formula & space group & case & method & remark & result & measured \\
\hline
ordered Sn0.5Ge0.5Se0.5Te0.5 & R3m & - & WC & doubtful & directionally averaged hole effective mass (harmonic mean) 0.206 m0 & - \\
Ga3Al4P2As5 & Cm & -3% biaxial strain in the (010) plane, other dimensions held & PBEsol & - & directionally averaged hole effective mass (harmonic mean) 0.246 m0; ΔE vs. the undeformed cell 24.53 meV/atom; average of the two in-plane principal stresses (tension taken as positive) -6.197 GPa & - \\
YLuTa2O8 & P2 & - & PBEsol & - & directionally averaged hole effective mass (harmonic mean) 1.891 m0 & - \\
ScFeCl6 & - & free-standing 2D crystal, in-plane strain: -1%, biaxial & PBEsol & doubtful & directionally averaged hole effective mass (harmonic mean) 3.753 m0 & - \\
Pb3HfTi2O9 & P-3m1 & - & PBE & - & directionally averaged hole effective mass (harmonic mean) 0.508 m0 & - \\
BaSnZr2O6 & Pmm2 & - & PBE & doubtful & directionally averaged hole effective mass (harmonic mean) 2.801 m0 & - \\
ordered Sc0.5In0.5N & R-3m & - & PBEsol & - & directionally averaged hole effective mass (harmonic mean) 0.398 m0 & - \\
HfWO5 & C2/m & Cm ordered phase, 86% dissimilar pairs & PBEsol & doubtful & directionally averaged hole effective mass (harmonic mean) 2.217 m0 & - \\
SiC & P3m1 & pressure: 3 GPa & PBE+D3 & - & directionally averaged hole effective mass (harmonic mean) 0.579 m0 & SiC (6H, P63mc) at ambient pressure: hole mass 1 m_e (single overall value) \\
Zn4S3Se & P3m1 & - & PBEsol & - & directionally averaged hole effective mass (harmonic mean) 0.366 m0 & - \\
SiSe2 & Ibam & -3.6% uniaxial deformation along [001] & r²SCAN+D3(BJ) & - & directionally averaged hole effective mass (harmonic mean) 1.342 m0; ΔE vs. the undeformed cell 10.72 meV/atom; longitudinal stress in uniaxial tension (+) or compression (−) -3.301 GPa & - \\
Ba3ZrTi2O9 & P4/mmm & - & optB88-vdW & - & directionally averaged hole effective mass (harmonic mean) 1.256 m0 & - \\
YScIn2N4 & Pm & biaxial ε∥ = +3%, (001) plane & PBEsol & - & directionally averaged hole effective mass (harmonic mean) 0.679 m0; ΔE vs. the undeformed cell 25.99 meV/atom; average of the two in-plane principal stresses (tension taken as positive) 10.63 GPa & - \\
ordered Ba0.8Ca0.2O & I4/mmm & - & PBE & - & directionally averaged hole effective mass (harmonic mean) 1.097 m0 & - \\
Li2BiSbO6 & R3 & - & PBE & - & directionally averaged hole effective mass (harmonic mean) 2.188 m0 & - \\
Ga2Al2BP5 & R3m & - & r2SCAN & - & directionally averaged hole effective mass (harmonic mean) 0.289 m0 & - \\